Calculated properties

[r2SCAN] Mg₂Cu₂AsP [#74]: mean interatomic distance between phosphorus and its 9 nearest neighbouring atoms = 2.620 Å